When Si–O bond cleavage in SiF3-OSi(OH)3 (a cluster model of SiO2) by HF2⁻ in aqueous solution (3 additional explicit H₂O, etchant at 1 mol L⁻¹, associative reaction path) is calculated with ωB97M-V/C-PCM//B3LYP-D4 (remark: this method missed its lab check), the ΔG_TS4 relative to the sum of the isolated reactants (Si-O scission, T = 25 °C) is -26.3 kJ mol⁻¹ and the G_rel of the product complex (25 °C, reference: infinitely separated reactants) is -48.6 kJ mol⁻¹.
We ran ωB97M-V/SMD//B3LYP-D4 on Si-Si bond cleavage in SiHF2-SiH3 (a cluster model of silicon) by HF2⁻ in aqueous solution (3 additional explicit H₂O, etchant at 1 mol L⁻¹, associative reaction path) (remark: this method missed its lab check; in ωB97M-V/SMD it lies below a neighboring minimum, so is no barrier from that side) and found that its ΔG(TS4) vs. separated reactants (2 H transfers, 25 °C) is 12.3 kJ mol⁻¹.